Computed values

With transition-state theory on PBE0-D3(BJ), we obtain for the gas-phase reaction Ti(OMe)4 + NH3 → Ti(NH2)(OMe)3 + MeOH (remark: not checked against measurements; the saddle lies below the separated products; the barrier from the reactants' complex may be much higher) a log10 of the rate per molecule in s⁻¹ under 100 Pa of the co-reactant (200 °C) of -3.6, a log10 of the rate per molecule in s⁻¹ under 100 Pa of the co-reactant (300 °C) of -2.5 and a log10 of the rate per molecule in s⁻¹ under 100 Pa of the co-reactant (400 °C) of -1.7.
Calculations on the gas-phase reaction TeMe2 + H2O → TeMe(OH) + CH4 with transition-state theory on PBE0-D3(BJ) (remark: not checked against measurements; the barrier from the reactants' complex may be much higher) yield a log10 of the rate per molecule in s⁻¹ under 100 Pa of the co-reactant (200 °C) of -24.2, a log10 of the rate per molecule in s⁻¹ under 100 Pa of the co-reactant (300 °C) of -19.5 and a log10 of the rate per molecule in s⁻¹ under 100 Pa of the co-reactant (400 °C) of -16.1.
With transition-state theory on r2SCAN-D4//PBE0-D3(BJ), we obtain for the gas-phase reaction Ca(dmap)2 + H2O → Ca(OH)(dmap) + Hdmap (dmap: 1-dimethylamino-2-propoxo) (remark: not checked against measurements; the saddle lies below the separated products; the reactants first form a complex; the barrier from the reactants' complex may be much higher) a log10 of the rate per molecule in s⁻¹ under 100 Pa of the co-reactant (200 °C) of 3.9, a log10 of the rate per molecule in s⁻¹ under 100 Pa of the co-reactant (300 °C) of 4.8 and a log10 of the rate per molecule in s⁻¹ under 100 Pa of the co-reactant (400 °C) of 5.4.
Calculations on the gas-phase reaction Y(MeCp)3 + HF → Y(MeCp)2F + MeCpH with transition-state theory on r2SCAN-D4//ωB97M-V (remark: not checked against measurements; the reactants first form a complex; the barrier from the reactants' complex may be much higher; at the collision or kT/h limit) yield a log10 of the rate per molecule in s⁻¹ under 100 Pa of the co-reactant (200 °C) of 6.9, a log10 of the rate per molecule in s⁻¹ under 100 Pa of the co-reactant (300 °C) of 6.9 and a log10 of the rate per molecule in s⁻¹ under 100 Pa of the co-reactant (400 °C) of 6.9.
Calculations on the gas-phase reaction SiMe3(NC4H8) + NH3 → SiMe3(NH2) + pyrrolidine (NC4H8: pyrrolidino) with transition-state theory on r2SCAN-D4//PBE0-D3(BJ) (remark: not checked against measurements; the barrier from the reactants' complex may be much higher) yield a log10 of the rate per molecule in s⁻¹ under 100 Pa of the co-reactant (200 °C) of -12.0, a log10 of the rate per molecule in s⁻¹ under 100 Pa of the co-reactant (300 °C) of -9.5 and a log10 of the rate per molecule in s⁻¹ under 100 Pa of the co-reactant (400 °C) of -7.8.
With transition-state theory on r2SCAN-D4//PBE0-D3(BJ), we obtain for the gas-phase reaction HfBr4 + H2S → HfBr3(SH) + HBr (remark: not checked against measurements; the saddle lies below the separated products; the barrier from the reactants' complex may be much higher) a log10 of the rate per molecule in s⁻¹ under 100 Pa of the co-reactant (200 °C) of -3.3, a log10 of the rate per molecule in s⁻¹ under 100 Pa of the co-reactant (300 °C) of -2.1 and a log10 of the rate per molecule in s⁻¹ under 100 Pa of the co-reactant (400 °C) of -1.3.
Calculations on the gas-phase reaction Mg(OMe)2 + NH3 → Mg(NH2)(OMe) + MeOH with transition-state theory on ωB97M(2)//PBE0-D3(BJ) (remark: not checked against measurements; the saddle lies below the separated products; the reactants first form a complex; the barrier from the reactants' complex may be much higher) yield a log10 of the rate per molecule in s⁻¹ under 100 Pa of the co-reactant (200 °C) of 1.7, a log10 of the rate per molecule in s⁻¹ under 100 Pa of the co-reactant (300 °C) of 2.8 and a log10 of the rate per molecule in s⁻¹ under 100 Pa of the co-reactant (400 °C) of 3.6.
With transition-state theory on ωB97M(2)//PBE0-D3(BJ), we obtain for the gas-phase reaction TiCp(NMe2)3 + HF → TiCpF(NMe2)2 + HNMe2 (remark: not checked against measurements; the reactants first form a complex; the barrier from the reactants' complex may be much higher) a log10 of the rate per molecule in s⁻¹ under 100 Pa of the co-reactant (200 °C) of 4.8, a log10 of the rate per molecule in s⁻¹ under 100 Pa of the co-reactant (300 °C) of 4.2 and a log10 of the rate per molecule in s⁻¹ under 100 Pa of the co-reactant (400 °C) of 3.8.